Calculated properties

- V2AlC(0001) on Hf3Ge2(100): r²SCAN+rVV10 work of separation (WoS) 3.82 J/m2, shortest interfacial contact distance 2.29 Å, work function of V2AlC minus that of Hf3Ge2 1.51 eV
- PbSe(110) on SnO2(110), coincidence cell 3: r²SCAN+rVV10 work of separation (WoS) 0.800 J/m2, shortest interfacial contact distance 2.27 Å, interfacial dipole shift -1.17 eV
- ZnCl2(100) on SrS2(100): r²SCAN+rVV10 work of separation (WoS) 1.01 J/m2, shortest interfacial contact distance 2.25 Å, interfacial dipole shift 0.563 eV
- K2Te(111) on hexagonal BN(0001): r²SCAN+rVV10 work of separation (WoS) 0.220 J/m2, shortest interfacial contact distance 3.12 Å, interfacial dipole shift -0.0686 eV
- Pm-3m ErMg(110) on Pnnm Pd2B(101): r²SCAN+rVV10 work of separation (WoS) 3.52 J/m2, shortest interfacial contact distance 2.52 Å, work function of ErMg minus that of Pd2B -1.32 eV
- Ni(111) bonded to Li3PO4(110): r²SCAN+rVV10 (remark: this method failed a lab check: a work of adhesion's change between two substrates) interfacial cleavage energy 0.600 J/m2, work of adhesion (lesser of the work of separation and twice the metal surface energy) 0.596 J/m2, Young contact angle θY 139 degrees
- Hf3Te2(001) on Al(100): r²SCAN+rVV10 work of separation (WoS) 0.448 J/m2, shortest interfacial contact distance 3.17 Å, work function of Hf3Te2 minus that of Al -0.216 eV
- Fm-3m CaF2(111) on R-3m MgAl2Se4(0001): r²SCAN+rVV10 work of separation (WoS) 0.337 J/m2, shortest interfacial contact distance 3.30 Å, interfacial dipole shift 0.278 eV
- Cs2PtCl6(111) on BaNiF6(11-20): r²SCAN+rVV10 work of separation (WoS) 0.304 J/m2, shortest interfacial contact distance 2.75 Å, interfacial dipole shift -0.707 eV
- Co2AlSi2(01-11) on MnAs(10-10): r²SCAN+rVV10 work of separation (WoS) 1.96 J/m2, shortest interfacial contact distance 2.41 Å, work function of Co2AlSi2 minus that of MnAs -0.283 eV
- Fm-3m Pd(111) on P42/mnm MgSb2O6(100), fit 2: r²SCAN+rVV10 (remark: this method failed a lab check: work of separation) work of separation (WoS) 1.38 J/m2
- SrSe(100) on LaOF(001): r²SCAN+rVV10 work of separation (WoS) 0.854 J/m2, shortest interfacial contact distance 2.35 Å, interfacial dipole shift -0.636 eV
- CuInSe2(110) on cubic GeTe(110): r²SCAN+rVV10 work of separation (WoS) 0.664 J/m2, shortest interfacial contact distance 2.69 Å, interfacial dipole shift 0.187 eV
- Pbca ZnAs(010) on R-3m Ba3V2O8(01-12): r²SCAN+rVV10 work of separation (WoS) 0.765 J/m2, shortest interfacial contact distance 1.93 Å, interfacial dipole shift 0.852 eV
- Ni(100) on SrTiN2(001): r²SCAN+rVV10 (remark: this method failed a lab check: work of separation) work of separation (WoS) 1.36 J/m2
- I4/mcm KN3(101) on C2/m In2Ge2O7(110): r²SCAN+rVV10 work of separation (WoS) 0.660 J/m2, shortest interfacial contact distance 2.18 Å, interfacial dipole shift -0.818 eV
- CoPt(001) on NbGa3(112), coincidence cell 2: r²SCAN+rVV10 work of separation (WoS) 4.06 J/m2, shortest interfacial contact distance 2.45 Å, work function of CoPt minus that of NbGa3 0.137 eV
- SrZrN2(10-14) on hexagonal CdSe(10-10): r²SCAN+rVV10 work of separation (WoS) 0.970 J/m2, shortest interfacial contact distance 2.25 Å, interfacial dipole shift -2.19 eV
- CaMg2Sb2(10-11) on hexagonal CdSe(10-10): r²SCAN+rVV10 work of separation (WoS) 0.569 J/m2, shortest interfacial contact distance 2.57 Å, interfacial dipole shift -1.22 eV
- Cmc21 Zn2PN3(100) on Pbcn MgNb2O6(100): r²SCAN+rVV10 work of separation (WoS) 1.53 J/m2, shortest interfacial contact distance 2.00 Å, interfacial dipole shift 1.91 eV
- NiMnSb(110) on FeCo(110): r²SCAN+rVV10 work of separation (WoS) 3.53 J/m2, shortest interfacial contact distance 2.47 Å, work function of NiMnSb minus that of FeCo -0.475 eV
- ZnGeP2(110) on CaCN2(01-12): r²SCAN+rVV10 work of separation (WoS) 0.931 J/m2, shortest interfacial contact distance 2.13 Å, interfacial dipole shift 2.40 eV
- Pm-3n Cr3Si(100) on Imma BaAg2(011), fit 4: r²SCAN+rVV10 work of separation (WoS) 1.92 J/m2, shortest interfacial contact distance 2.61 Å, work function of Cr3Si minus that of BaAg2 2.37 eV
- ScS(100) on BeO(10-10): r²SCAN+rVV10 (remark: this method failed a lab check: work of separation) work of separation (WoS) 0.523 J/m2